Q: What does r2SCAN+rVV10 give for the reaction B-O-H* + Ti(OMe)4 → B-O-Ti(OMe)3* + MeOH (next cycle's ligand exchange; following O-H* + BCl3 → O-BCl2* + HCl and then O-BCl2* + H2O → O-BCl(OH)* + HCl and then O-BCl(OH)* + H2O → O-B(OH)2* + HCl; the grafted B is bonded to one O of the surface) on α-cristobalite SiO2(101) with 4.9 single silanols per nm² (1.63 nm² cell) (remark: not checked against measurements)?
A: The adsorption energy before reaction (negative if bound) is -1.22 eV, the reaction energy (from the separated reactants to the separated products) is -0.45 eV, the reaction energy (from the separated reactants to the adsorbed products, before desorption) is -1.22 eV and the desorption energy of the gaseous product is 0.77 eV.

Task: estimate the rev-vdW-DF2//r2SCAN+rVV10 result for the reaction N-SiH(NH2)(NMe2)* + NH3 → N-SiH(NH2)2* + HNMe2 (co-reactant's ligand exchange; following N-H* + SiH(NMe2)3 → N-SiH(NMe2)2* + HNMe2 and then N-SiH(NMe2)2* + NH3 → N-SiH(NH2)(NMe2)* + HNMe2; the grafted Si is bonded to one NH of the surface) on β-Si3N4(0001) with 6.0 NH2 and 6.0 NH per nm² (1.50 nm² cell) (remark: not checked against measurements).
Answer: adsorption energy before reaction (negative if bound) -0.34 eV, reaction energy (from the separated reactants to the separated products) 0.15 eV, reaction energy (from the separated reactants to the separated products, at the best site found) 0.11 eV, reaction energy (from the separated reactants to the adsorbed products, before desorption) -0.20 eV and desorption energy of the gaseous product 0.36 eV

Task: estimate the ωB97M-V//r2SCAN+rVV10 result for the ligand transfer F* + GaCl3 → Cl* + GaFCl2, which hands Cl to a top Zr atom (originally bonded to 6 F) on (-111) crystal plane of beta-phase ZrF4, as a surface (surface unit cell of 1.80 nm²) (remark: not checked against measurements).
Answer: adsorption energy before reaction (negative if bound) -1.16 eV, reaction energy (from the separated reactants to the separated products) 0.66 eV, reaction energy (from the separated reactants to the adsorbed products, before desorption) -0.61 eV and desorption energy of the gaseous product 1.27 eV

Q: What does HSE06-D3(BJ)//r2SCAN+rVV10 give for the reaction O-H* + AlCl3 → O-AlCl2* + HCl (first ligand exchange) on chlorinated α-Al2O3(0001), with 5.1 terminal Cl and 5.1 bridging OH per nm² (1.37 nm² cell) (remark: not checked against measurements)?
A: The adsorption energy before reaction (negative if bound) is -0.86 eV, the reaction energy (from the separated reactants to the separated products) is -0.35 eV, the reaction energy (from the separated reactants to the adsorbed products, before desorption) is -0.52 eV and the desorption energy of the gaseous product is 0.17 eV.

Q: What does rev-vdW-DF2//r2SCAN+rVV10 give for the etch step (*Ge)GeBr3 + F(g) → *Ge• + GeBr3F(g) (F• breaking the last Ge-Ge back bond; once the site has reacted with 2 Br2) on (2×1)-reconstructed Ge(100) carrying one Br on every dimer atom (surface unit cell of 1.28 nm²) (remark: not checked against measurements; includes the strain of a crowded layer)?
A: The adsorption energy before reaction (negative if bound) is -1.30 eV.

Q: What does HSE06-D3(BJ)//r2SCAN+rVV10 with a ωB97M-V cluster correction give for the reaction Si-H* + Ga(NMe2)3 → Si-Ga(NMe2)2* + HNMe2 (ligand exchange on a hydrogen-ended surface) on Si(100)-2×1 fully terminated by H–Si–Si–H dimers (1.18 nm² surface cell) (remark: not checked against measurements)?
A: The adsorption energy before reaction (negative if bound) is -0.73 eV, the reaction energy (from the separated reactants to the separated products) is -0.74 eV, the reaction energy (from the separated reactants to the adsorbed products, before desorption) is -1.73 eV and the desorption energy of the gaseous product is 0.99 eV.

Task: estimate the HSE06-D3(BJ)//r2SCAN+rVV10 result for the reaction MeOH → OMe* + H* (dissociative adsorption) on InAs(110) clean surface (surface cell area 1.57 nm²) (remark: not checked against measurements).
Answer: adsorption energy before reaction (negative if bound) -0.88 eV, reaction energy (from the separated reactants to the product) 0.28 eV and reaction energy (from the separated reactants to the product, at the best site found) -0.08 eV

Task: estimate the RPBE//r2SCAN+rVV10 result for the reaction InMe3 → InMe2* + Me* (dissociative adsorption) on bare GaAs(110) (1.35 nm² cell) (remark: not checked against measurements).
Answer: adsorption energy before reaction (negative if bound) 0.17 eV and reaction energy (from the separated reactants to the product) -0.37 eV

Q: What does ωB97M-V//r2SCAN+rVV10 give for the reaction O-H* + Ti(OiPr)4 → O-Ti(OiPr)3* + iPrOH (first ligand exchange) on hydroxylated wurtzite ZnO(10-10), with 3.0 terminal OH, 3.0 bridging OH and 3.0 H2O per nm² (1.34 nm² cell) (remark: not checked against measurements)?
A: The adsorption energy before reaction (negative if bound) is -1.61 eV, the reaction energy (from the separated reactants to the separated products) is -0.01 eV, the reaction energy (from the separated reactants to the separated products, at the best site found) is -0.93 eV, the reaction energy (from the separated reactants to the adsorbed products, before desorption) is -1.32 eV and the desorption energy of the gaseous product is 1.31 eV.

Task: estimate the RPBE//r2SCAN+rVV10 result for the reaction O-H* + AlMe3 → O-AlMe2* + CH4 (first ligand exchange) on hydroxyl-covered (0001) face of hexagonal La2O3 with an areal density of 10.0 OH nm⁻² (surface cell area 1.20 nm²) (remark: not checked against measurements).
Answer: adsorption energy before reaction (negative if bound) -1.08 eV

Q: What does ωB97M-V//r2SCAN+rVV10 give for the ligand transfer F* + HCOOH → HCOO* + HF, which hands HCOO to a top Ga atom (originally bonded to 5 F) on fivefold site of GaF3(01-12) (surface unit cell of 2.01 nm²) (remark: not checked against measurements)?
A: The adsorption energy before reaction (negative if bound) is -1.90 eV, the reaction energy (from the separated reactants to the separated products) is -1.15 eV, the reaction energy (from the separated reactants to the adsorbed products, before desorption) is -2.47 eV and the desorption energy of the gaseous product is 1.32 eV.

Task: estimate the HSE06-D3(BJ)//r2SCAN+rVV10 with a ωB97M-V cluster correction result for the reaction CH3(g) + H* → CH4(g) (abstraction by a radical) at a surface Ge atom next to Si on H-passivated Si(001)-2×1 (2.36 nm² surface cell) (remark: not checked against measurements).
Answer: adsorption energy before reaction (negative if bound) -0.15 eV, reaction energy (from the separated reactants to the separated products) -1.58 eV, reaction energy (from the separated reactants to the adsorbed products, before desorption) -1.73 eV and desorption energy of the gaseous product 0.15 eV

Task: estimate the RPBE//r2SCAN+rVV10 result for the etch step *ZnBr + HBr(g) → *ZnBr-Br + H (on 1 S), where Br is shared with Zn (HBr splitting its H-Br bond; once the site has reacted with 1 HBr) on bare zinc-blende ZnS(110) (surface unit cell of 1.22 nm²) (remark: not checked against measurements).
Answer: adsorption energy before reaction (negative if bound) -0.29 eV and reaction energy (from the separated reactants to the product) -0.34 eV

Task: estimate the r2SCAN+rVV10 result for the reaction N-AlMeCl* + H → N-AlMe* + HCl (ligand's removal by a hydrogen atom; following N-H* + AlMe2Cl → N-AlMeCl* + CH4; the grafted Al is bonded to one N and one NH2 of the surface) on NH2/H-terminated AlN(10-10) (one NH2 per surface Al, one H per surface N) (0.93 nm² surface cell) (remark: not checked against measurements).
Answer: adsorption energy before reaction (negative if bound) 0.02 eV, reaction energy (from the separated reactants to the separated products) 1.00 eV and reaction energy (from the separated reactants to the adsorbed products, before desorption) 1.28 eV

Q: What does RPBE//r2SCAN+rVV10 give for the reaction Ga(CH3)3(g) → Ga(CH3)2* + CH3* (dissociative adsorption; Ga(CH3)2 goes to the P atom and CH3 to the Ga atom) at two bonded surface atoms (bare Ga and bare P) on clean (110) surface of GaAs (surface cell area 1.35 nm²) (remark: not checked against measurements)?
A: The adsorption energy before reaction (negative if bound) is 0.14 eV and the reaction energy (from the separated reactants to the product) is -0.26 eV.

Q: What does rev-vdW-DF2//r2SCAN+rVV10 give for the ligand transfer Cl* + CH3COOH → CH3COO* + HCl, which hands CH3COO to a top Mg atom (originally bonded to 5 Cl) on MgCl2(10-14) slab (surface unit cell of 1.56 nm²) (remark: not checked against measurements)?
A: The adsorption energy before reaction (negative if bound) is -1.04 eV, the reaction energy (from the separated reactants to the separated products) is 0.02 eV, the reaction energy (from the separated reactants to the adsorbed products, before desorption) is -0.28 eV, the desorption energy of the gaseous product is 0.30 eV and the reaction energy (from the separated reactants to the separated products, in the surface's lowest form found) is -0.19 eV.